Simulation summary

Task: estimate the hybrid DFT (HSE06) result for monoclinic Co$_{2}$CrTe$_{4}$ (C2/m) (on the lattice of CrRh2Te4).
Answer: theoretical bandgap 0.0 eV

Task: estimate the LAK result for orthorhombic Al$_{4}$CO$_{4}$ (Cmc2$_{1}$) (+2% biaxial strain in the (001) plane, other dimensions held) (remark: doubtful).
Answer: hole eff. mass (directional harmonic avg.) 6.340 m_e

Q: What does DFT (r2SCAN) give for hexagonal AlPd$_{3}$ (P6$_{3}$/mmc)?
A: The theoretical bandgap is 0.0 eV.

Q: What does DFT (r2SCAN) give for TaVAl6 (Cmmm)?
A: The ΔH$_{f}$ is -0.4 eV atom⁻¹.

Task: estimate the DFT (r2SCAN) result for tetragonal LiMgBa$_{6}$ (I4/mmm).
Answer: elastic constant C$_{33}$ 16.21 GPa, elastic constant C$_{44}$ 7.93 GPa, VRH Poisson's ratio 0.220, isotropic aggregate V$_{P}$ 2.405 km/s, transverse elastic wave velocity in the polycrystal 1.442 km/s and θ$_{D}$ from the mean sound velocity 124.9 K

Q: What does DFT (r2SCAN) give for tetragonal Pt$_{5}$ScSb (P4/mmm) (at 3 GPa)?
A: The a-axis length is 4.001 Å, the c-axis lattice parameter is 7.450 Å, the density is 15.90 g/cm3, the average nearest-neighbor distance is 2.707 Å, the smallest first-neighbour distance of scandium is 2.796 Å and the maximum first-shell Sc–neighbour separation r$_{max}$ is 2.829 Å.

Task: estimate the DFT (r2SCAN) result for tetragonal In$_{2}$ZnTi (P4/mmm) (remark: without LO-TO splitting).
Answer: highest optical phonon frequency at Γ 239 cm⁻¹

Q: What does DFT-PBEsol give for InS (Pnnm) (+3.38% shear strain between [010] and [100])?
A: The median optical transition energy is 3.748 eV, the strain energy E$_{s}$ is 2.693 meV atom⁻¹ and the shear stress σ$_{s}$ is 1.111 GPa.

Q: What does r2SCAN+D3(BJ) give for orthorhombic VBr$_{2}$I (Ama2) (spins up-down-up-down)?
A: The magnetization M is 0.0 Bohr magnetons per atom.

Task: estimate the rVV10 result for monoclinic C$_{16}$H$_{6}$S$_{6}$ (C2/c) (at 3 GPa).
Answer: m$_{e}$* 2.13 m_e

Task: estimate the DFT-PBEsol result for hexagonal MnScGe (P$\bar{6}$2m).
Answer: elastic constant C$_{13}$ 87.52 GPa, elastic constant C$_{33}$ 161.9 GPa, elastic constant C$_{44}$ 95.67 GPa, max. atomic spin moment m$_{s}$ 2.221 μB, VRH Poisson's ratio 0.239 and isotropic aggregate V$_{P}$ 6.080 km/s

Q: What does PET-OMat-S (machine-learned potential) give for monoclinic Mn$_{2}$Pt$_{3}$Co$_{4}$ (C2/m) (-2.4% biaxial strain in the (001) plane)?
A: The strain energy E$_{s}$ is 7.094 meV atom⁻¹ and the direction-averaged in-plane stress σ$_{ip}$ (positive for tension) is -3.994 GPa.

Q: What does hybrid DFT (HSE06) give for monoclinic Sc$_{4}$AsSb$_{2}$Bi (P2/m) (at 1 GPa)?
A: The theoretical bandgap is 0.0 eV.

Q: What does PBEsol+SOC give for tetragonal MnAgSi (P4/nmm)?
A: The mean density of states in a window of roughly ±0.2 eV centred on E$_{F}$ is 0.394 states/eV per atom, the max. atomic spin moment m$_{s}$ is 2.168 μB and the maximum magnitude of the site-projected orbital moment is 0.020 μB.

Q: What does LAK give for CrMoAs2 (Pmc21) (at 12 GPa)?
A: The mean density of states in a window of roughly ±0.2 eV centred on E$_{F}$ is 0.582 states/eV per atom.

Q: What does LDA+U give for trigonal NiMn$_{2}$O$_{8}$ (P$\bar{3}$) (spins parallel) (remark: doubtful: the cell isn't fully relaxed)?
A: The max. atomic spin moment m$_{s}$ is 1.530 μB.

Task: estimate the PET-OMat-S (machine-learned potential) result for LiCaFeO3 (C2).
Answer: θ$_{D}$ from the mean sound velocity 569.3 K

Q: What does DFT (r2SCAN) give for NbSe (Cmcm)?
A: The θ$_{D}$ from the mean sound velocity is 405.9 K.

Task: estimate the DFT-PBEsol result for cubic IrFe$_{3}$N (Pm$\bar{3}$m).
Answer: volume 11 Å³/atom

Task: estimate the DFT (LDA) result for tetragonal Tl$_{2}$TeO$_{2}$F$_{4}$ (I4/m).
Answer: hole eff. mass (directional harmonic avg.) 1.310 m_e

Q: What does PET-OMAD-S (machine-learned potential) give for hexagonal Cu$_{6}$TaTi$_{2}$ (P6/mmm) (at 4.5 GPa)?
A: The volume is 13 Å³/atom.

Task: estimate the r2SCAN+SOC result for triclinic AgNaI$_{6}$ (P$\bar{1}$) (remark: doubtful).
Answer: hole eff. mass (directional harmonic avg.) 0.558 m_e

Task: estimate the DFT-PBEsol result for hexagonal ZnS (P6$_{3}$mc) (at 7.5 GPa).
Answer: m$_{e}$* 0.18 m_e
In the lab, ZnS (phase not stated) at ambient pressure shows an electron mass of 0.28 m_e (at Γ).

Q: What does rVV10 give for monoclinic C$_{5}$H$_{5}$BO$_{4}$ (P2$_{1}$/c) (+2.4% biaxial strain in the (001) plane, other dimensions held)?
A: The theoretical smallest direct gap is 2.435 eV.

Task: estimate the hybrid DFT (HSE06) result for rhombohedral ordered LiMg$_{0.5}$Hg$_{0.5}$N (R3m).
Answer: m$_{e}$* 0.10 m_e

Task: estimate the PET-OMat-S (machine-learned potential) result for tetragonal Np$_{2}$Te$_{5}$ (P4$_{2}$/nmc) (remark: without LO-TO splitting).
Answer: highest optical phonon frequency at Γ 175 cm⁻¹

Q: What does HSE06+D3(BJ) give for monoclinic C$_{3}$H$_{6}$NSb (C2/c)?
A: The theoretical bandgap is 4.5 eV.

Q: What does PET-OMat-S (machine-learned potential) give for monoclinic ReV (P2$_{1}$/m)?
A: The volume is 14 Å³/atom.

Task: estimate the DFT (r2SCAN) result for La7YO12 (Pm).
Answer: volume 15 Å³/atom

Task: estimate the PBEsol+SOC result for FeRh4AgGa2 (P4/mmm).
Answer: theoretical bandgap 0.0 eV

Task: estimate the DFT (r2SCAN) result for orthorhombic Pb$_{2}$GeCdTe$_{4}$ (Cmmm).
Answer: volume 31 Å³/atom

Q: What does HSE06+D3(BJ) give for C2H2Cl4 (P21/c)?
A: The theoretical smallest direct gap is 6.761 eV.